Simulation summary

When TiSnS3Se in Imm2 is calculated with AM05, the DOS near EF (about ±0.4 eV) is 0.254 states/eV per atom.
We ran r2SCAN on Sb substituting for Te (site 1 of 6) in Sn3Ge5Se2Te6 in Cm (1 in 18) and found that its computed gap between the highest occupied and lowest unoccupied levels is 0.000 eV.